Calculated properties

Within r²SCAN on r²SCAN+rVV10 geometries, the adsorbed product of the step W(CO)5* → W(CO)4* + CO* (earlier: W(CO)6 dissociates at its bond to CO) on Ru(0001) (clean surface) (surface coverage 0.99 nm⁻²) (remark: the product may have lower forms) is found to have a work function after adsorption of 5.61 eV.